Simulation summary

Q: What does ωB97X-D3(BJ) give for a ligand-transfer intermediate in the gas-phase reaction NbF₅ + Ga(CH₃)₃ → Nb(CH₃)F₄ + Ga(CH₃)₂F (singlet, with both the old and the new bonds)?
A: The S − S(separated reactants) at 298 K and 1 bar is -172.8 J/(mol K) and the sum of Hirshfeld charges on the atoms of the first reactant is -0.11 e.

Task: estimate the r2SCAN ΔSCF result for Ge-site Au (Au_Ge) in rutile GeO₂ (charge +1, atom: Ge with 6 O at 1.85 to 1.90 Å, 3.5 Å from the defect) (remark: such values missed their lab check).
Answer: EB(Ge 2p) − EB(Ge 2p, perfect crystal) 0.29 eV, initial-state component of the germanium 2p XPS chemical shift, referenced to the defect-free host 0.32 eV and final-state contribution to the Ge 2p core-level shift relative to the perfect crystal -0.03 eV

Q: What does PBEsol on HSE06 geometries give for the complex formed by Si-site Ga and C-site S (Ga_Si–S_C) in 4H-SiC (4H polytype, charge 0, spin 1/2, on the hexagonal site of C and the hexagonal site of Si, about C1 symmetry, nucleus: Si with 3 C at 1.83 to 1.84 Å and 1 S at 2.19 Å, with the most spin) (remark: may not be the lowest state of this charge; the cell is far too small for this state; sensitive to the k-mesh)?
A: The local spin population from Voronoi analysis is 0.093 electrons.

Q: What does r2SCAN+rVV10 with PBEsol's Born charges and ε∞ give for Ca-site co-substituted CaTiO₃ perovskite (1 La + 1 Li, 8-f.u. cell) (lowest arrangement found, stress-free, space group Pm, pseudocubic axes a ≤ b ≤ c, single domain at 0 K and fixed strain) (remark: this method missed its lab check; the perovskite cell's tilts and polarity may come from its cation order; seems to include a switch that may be irreversible; the cell is polar, so this may be a frozen ferroelectric's response; r2SCAN+rVV10 overestimates undoped CaTiO3's permittivity)?
A: The ΔD/(ε0 ΔE) along b between E = ±1 MV/cm is 161, the induced polarization along b at 1 MV/cm (stiffer sense) is 9.11 μC cm⁻², the stored energy density U under an electric field of 1 MV/cm in the less polarizable sense along b is 4.01 J/cm³, the P(1 MV/cm) − P(0) along the softer sense of b is 19.23 μC cm⁻² and the stored energy density ∫E dP from 0 to 1 MV/cm along b, on the softer side of the P–E curve is 8.97 J/cm³.

Task: estimate the r2SCAN ΔSCF on r2SCAN+rVV10 geometries result for an N atom (bonded to 2 C and Hf, and to Ti of the surface; N-C 1.47 Å, N-Hf 2.16 Å, N-surface Ti 2.29 Å) of intact adsorbed HfCp(NMe2)3 on clean TiN(100) (coverage 0.86 per nm²) (remark: not checked against measurements; the hole is probably overscreened in this small cell).
Answer: core-level N 1s binding-energy shift (relative to N bonded to 2 C and Hf in gaseous HfCp(NMe2)3, a mean over 3 such atoms, after adding the adsorbate-free surface's work function) -0.62 eV and final-state (screening) part of the N 1s shift (relative to N bonded to 2 C and Hf in gaseous HfCp(NMe2)3, a mean over 3 such atoms, after adding the adsorbate-free surface's work function) -1.95 eV

Task: estimate the DD-RSH-CAM result for interstitial Ni in hexagonal La2O3 (P-3m1) (remark: a lower state may be missing; less sure for a partly filled d or f shell; r2SCAN misplaces the host's 4f levels; a charge may not be stable; the host's gap may be too wide; this method missed its lab check).
Answer: double acceptor level (-1/-2) below Ec 0.12 eV

Q: What does DFT (r2SCAN) give for an O atom (bonded to 3 Ga; 2.98 Å from the defect) at interstitial H (charge -1; as H on metal; nearest metals Ga at 1.6 Å, Ga at 3.3 Å, Ga at 3.4 Å, Ga at 3.5 Å and Ga at 3.5 Å) in amorphous gallium zinc oxide with an atomic Ga:Zn ratio of 2:1 (remark: not checked against measurements; a learned potential made the glass; usually not the lowest form at this charge; without the cell's charged background, about 0.2 eV higher per unit of positive charge; with the core hole its sign may differ)?
A: The O 1s binding energy shift without final-state effects, relative to the O average in the defect-free film is -0.05 eV and the change in the atom's initial-state O 1s binding energy on introducing the defect is 0.05 eV.

Task: estimate the DFT (PBEsol) result for the band of the Ga-O stretch of OH bonded to Ga (mixed with the bend of OH bonded to two Zn; the lower in wavenumber of 2 such; 2 modes per cell) at the reacting site before the step O-H* + WF6 → O-WF5* + HF on amorphous InGaZnO₄ with 6.9 OH/nm² (1.2 nm² cell) (remark: one small patch, and a learned potential made the glass).
Answer: bond length averaged over the stretching bonds 1.829 Å

Q: What does RPBE on rescaled r2SCAN geometries give for vacancy-trapped sulfur in Ru (P6₃/mmc) (vacancies in equilibrium, under 1 bar of S2, if no compound forms) (remark: not checked against measurements)?
A: The log₁₀ solubility of S (S/host atomic ratio) at 100 °C is -23.1, the log₁₀ solubility of S (S/host atomic ratio) at 400 °C is -14.3 and the log₁₀ solubility of S (S/host atomic ratio) at 800 °C is -10.2.

Task: estimate the DFT (r2SCAN) result for interstitial Ta (Taᵢ) diffusion in theta-Al₂O₃ (path: the lowest for long-range travel along one line, charge +2) (remark: a rival form or path lies close; the supercell may bias an open shell's anisotropy; not checked against measurements).
Answer: slope of migration energy vs. tensile biaxial strain in the (001) plane 9 meV/% and strain derivative of the migration barrier for uniaxial stress along [100] (tensile strain positive) -54 meV/%

Task: estimate the RPBE//rev-vdW-DF2 result for the Rh(cod)(Cp)* → Rh(cyclo-CCH₂CH₂CHCHCH₂CH₂CH)(Cp)* + H* step on Rh(100) (cod: 1,5-cyclooctadiene) (remark: this method puts whole depositions too far uphill; an adsorbate's ring lies on the surface, and has nearly left its metal).
Answer: reaction energy at infinite separation of the adsorbed species -0.68 eV

Task: estimate the PBEsol on r2SCAN+rVV10 geometries result for a free-standing (011) film of 12 cation layers cut from polar orthorhombic (Pca21) HfO2 (polar axis c, with 1 × (F⁻ added on the positive face and O replaced by F on the negative face) per 37 Å² cell) (remark: not checked against measurements; the bare film is only metastable).
Answer: reaction energy ΔEr of the bare film with HF, releasing H₂O, per pair of charges placed on the faces (negative if exothermic) -4.454 eV

Q: What does HSE06 on r2SCAN geometries give for silicon-doped AlSb (F-43m) with a dopant concentration of 5.4×10²⁰ atoms/cm³ (3.12% of the aluminum replaced) (periodic array of neutral dopants, at the undoped r2SCAN+rVV10 lattice, no spin-orbit coupling) (remark: not checked against measurements)?
A: The conduction valley offset ΔEL from the band edge (undoped host) is 0.191 eV and the energy separation of the Γ valley from the lowest conduction band minimum in the undoped crystal is 0.527 eV.

Task: estimate the ωB97M-V//r2SCAN+rVV10 result for the reaction Ni* + 2 Cl* + H2(g) → NiHCl(g) + HCl(g) at the added Ni atom (originally bonded to 4 Cl) on NiCl₂(10-14) carrying one additional NiCl₂ formula unit (1.44 nm² cell) (remark: r2SCAN+rVV10 missed its lab check on which materials etch).
Answer: overall reaction energy per removed atom 2.89 eV

Task: estimate the r2SCAN on r2SCAN+rVV10 geometries result for a Si atom (in Cl5Si2; bonded to 3 Cl and Si) of the adsorbed product of the step O-H* + Si2Cl6 → O-Si(SiCl3)Cl2* + HCl (SiCl3 = trichlorosilyl) on α-quartz SiO₂(0001) with a geminal silanol surface concentration of 9.7 × 10¹⁴ cm⁻² (coverage 0.70 per nm²) (remark: the product may have lower forms).
Answer: initial-state Bader charge of Si (no core hole) 2.10 e, atoms-in-molecules (AIM) charge on Si with the core vacancy present and its charge counted 1.37 e and gain in QTAIM electron population of the adsorbate due to the core hole (exaggerates the charge transfer) 0.08

Task: estimate the PBEsol + harmonic transition-state theory on rescaled r2SCAN geometries and vibrations result for interstitial P (Pᵢ) diffusion in IrO₂ (P4₂/mnm) (in the fastest direction, along [001], under 1 bar of P2, as if the solution stayed dilute and no compound formed) (remark: not checked against measurements; one saddle of the network is mostly a move of host atoms, with an assumed prefactor; reaching this path from the most stable site may cost more).
Answer: log₁₀ of the permeability Φ (atoms m⁻¹ s⁻¹) at 100 °C -20.7, log₁₀ of the permeability Φ (atoms m⁻¹ s⁻¹) at 400 °C -3.7 and log₁₀ of the permeability Φ (atoms m⁻¹ s⁻¹) at 800 °C 4.2